crystal, functional, remark, result
SiH2 adsorbed at the (011) face of PtSi with Si termination (axis convention b < a < c), rev-vdW-DF2, -, nearest-neighbor distance from adsorbate Si to surface Si 2.31 Å; smallest bond length between Si of the adsorbate and Pt of the surface 2.44 Å; Si-H bond length of the adsorbed species 1.49 Å
SiH2OCH(CH3)2 adsorbed on C49 TiSi2(021) with Si termination (a < c < b setting), rev-vdW-DF2, -, nearest-neighbor distance from adsorbate Si to surface Si 2.32 Å; smallest bond length between Si of the adsorbate and Ti of the surface 2.91 Å; smallest bond length between H of the adsorbate and Ti of the surface 1.95 Å; C-C bond length of the adsorbed species 1.52 Å; C-O bond length of the adsorbed species 1.45 Å; O-Si bond length of the adsorbed species 1.64 Å
SiH3SiH2SiH2 adsorbed on Si-terminated hexagonal MoSi2(10-11), rev-vdW-DF2, "a bond is so stretched that an adsorbate may be little more than its pieces; some starts fell apart, so it may be short-lived", nearest-neighbor distance from adsorbate Si to surface Si 2.39 Å; smallest bond length between Si of the adsorbate and Mo of the surface 2.58 Å; smallest bond length between H of the adsorbate and Si of the surface 1.72 Å; smallest bond length between H of the adsorbate and Mo of the surface 1.94 Å; largest Si-H bond length inside the adsorbate 1.64 Å; max. Si-Si bond length (adsorbate) 2.41 Å
SiI2 adsorbed on Si-terminated ZrSi2(021) (axes c < a < b), rev-vdW-DF2, -, nearest-neighbor distance from adsorbate Si to surface Si 2.41 Å; smallest bond length between Si of the adsorbate and Zr of the surface 2.81 Å; smallest bond length between I of the adsorbate and Zr of the surface 3.18 Å; largest I-Si bond length inside the adsorbate 2.62 Å